formula  symmetry  case  method  RMS atomic displacement from lattice sites [angstrom]  ε₁,max over all cells, relative to the perfect crystal at equal volume, ±2 points [%]  average interstitial–Al coordination number  average interstitial–Ti coordination number
Al₃Ti intermetallic  I4/mmm, tetragonal  random distribution of interstitial nitrogen, D0₂₂ structure, 6.2 defects per 100 lattice sites  DFT (PBEsol)  0.06  1.3  4  2